| Compound | Symmetry | System | Functional | Remark | Result | observed |
|---|---|---|---|---|---|---|
| B3 AlSb | - | interstitial fluorine (F_{i}) | r2SCAN+rVV10 with HSE06 band edges | a lower state may be missing; spin-orbit coupling matters here, and is left out | trap level E_t − E_v (+/-) 0.27 eV; trap depth E_c − E_t (+/-) 1.49 eV | - |
| interstitial O in amorphous In-Zn oxide (In:Zn = 1:1) | - | at a site where it rests at charge 0 as a peroxide ion, with O bonded to Zn at 1.99 Å, Zn at 2.16 Å, In at 2.21 Å, and O bonded to Zn at 2.12 Å, Zn at 2.19 Å, In at 2.30 Å | HSE06 | a learned potential made the glass; not checked against measurements, and a related check on crystals missed; one site in one model | trap level E_t − E_v (0/2-) 1.53 eV | - |
| O_i in a-InGaZnO4 (quench rate 270 K/ps) | - | mean value over the sites | HSE06 | a learned potential made the glass; not checked against measurements, and a related check on crystals missed | trap level E_t − E_v (0/2-) 1.43 eV | - |
| wurtzite GaN | P63mc | interstitial Li | r2SCAN with HSE06 band edges + a hydrogenic model with r2SCAN's band mass | a lower state may be missing; the host's gap may be too narrow | trap level E_t − E_v (+/0) 3.19 eV; trap depth E_c − E_t (+/0) 0.03 eV | - |
| zinc-blende InP | F-43m | substitutional sodium on the indium site (NaIn) | HSE06 | - | trap level E_t − E_v (-/2-) 0.54 eV; trap depth E_c − E_t (-/2-) 0.88 eV | - |
| monoclinic HfO2 | - | interstitial hafnium (Hf_{i}), charge-state-specific ground-state geometry | DD-r2SCAN | a doubtful state; not checked against measurements | trap level E_t − E_v (4+/3+) 3.67 eV; d(E_T − E_V)/dp, +4/+3 level -9 meV/GPa; shift per unit pressure of the (+4/+3) trap depth measured from the conduction band edge, E_C − E_T 17 meV/GPa | - |
| tetragonal MgF2 | - | interstitial carbon (C_{i}) | r2SCAN with HSE06 band edges | a lower state may be missing; the host's gap may be too narrow | trap level E_t − E_v (0/-) 7.09 eV; trap depth E_c − E_t (0/-) 2.38 eV | - |
| V_W in free-standing monolayer 2H-WTe2 | - | - | r2SCAN+rVV10 | such values missed their lab check | trap level E_t − E_v (-/2-) 1.48 eV; trap depth E_c − E_t (-/2-) -0.31 eV; (-1/-2) transition level referenced to vacuum -3.40 eV | - |
| 3C-GaP | - | substitutional oxygen on the phosphorus site (OP) | G0W0@r2SCAN + r2SCAN relaxation energies | not converged with the cell's size; not checked against measurements | trap level E_t − E_v (+/0) 1.48 eV; trap level E_t − E_v (0/-) 1.82 eV | GaP (F-43m): defect level above the valence band = 1.453 eV (for O, donor, first electron, P site, optical threshold from valence band to 1S(A1), optical absorption threshold) |
| alpha-As2Te3 | - | interstitial carbon (C_{i}) | r2SCAN+rVV10 with HSE06 band edges | a charge may not be stable; a lower state may be missing; spin-orbit coupling matters here, and is left out; this method missed its lab check | trap level E_t − E_v (4+/2+) 0.09 eV; trap depth E_c − E_t (4+/2+) 0.67 eV; trap level E_t − E_v (2+/+) 0.29 eV; trap depth E_c − E_t (2+/+) 0.47 eV | - |
| β-Ga2O3 | - | oxygen divacancy (VO–VO), O sites: CN = 3 to Ga, d_avg = 1.91 Å, and CN = 4 to Ga, d_avg = 2.01 Å, M = 1 μB (q = +3), 0 μB (q = +2), metastable at q = +2 | HSE06 | one charge is never the lowest (negative U); the pair isn't bound at some charges | trap level E_t − E_v (3+/2+) 1.70 eV; trap depth E_c − E_t (3+/2+) 2.51 eV | - |
| freestanding buckled arsenene monolayer with one adsorbed As atom | - | - | HSE06 | depends on the cell's size; a charge is only barely stable; such values missed their lab check | trap level E_t − E_v (+/0) 0.06 eV; trap depth E_c − E_t (+/0) 2.21 eV; (+1/0) transition level referenced to vacuum -5.79 eV | - |
| Ag adatom defect in free-standing monolayer h-BN | - | - | r2SCAN+rVV10 + spin-orbit coupling | such values missed their lab check | trap level E_t − E_v (+/0) 0.51 eV; (+1/0) transition level referenced to vacuum -5.53 eV; trap level E_t − E_v (0/-) 4.16 eV; (0/-1) transition level referenced to vacuum -1.88 eV | - |
| free-standing 2H-WS2 ML with Ti at one W site and an H atom adsorbed beside it | - | - | rev-vdW-DF2 | depends on the cell's size; the same atoms are lower as another defect; such values missed their lab check | trap level E_t − E_v (+/0) -0.23 eV; trap depth E_c − E_t (+/0) 2.09 eV; (+1/0) transition level referenced to vacuum -6.16 eV | - |
| tetragonal SnO | - | interstitial tungsten (W_{i}) | DD-RSH-CAM | an unsure finite-size correction; a lower state may be missing; spin-orbit coupling matters here, and is left out; less sure for a partly filled d or f shell; the host's gap may be too wide; this method missed its lab check | trap level E_t − E_v (+/0) 0.47 eV; trap depth E_c − E_t (+/0) 0.03 eV | - |
| an extra Sr atom in fluorosilicate glass (SiOF) with 7% F | - | mean over cells' lowest sites | PBEsol on r2SCAN geometries | not checked against measurements; the glass is a bond-switching model | trap level E_t − E_v (2+/0) 3.69 eV | - |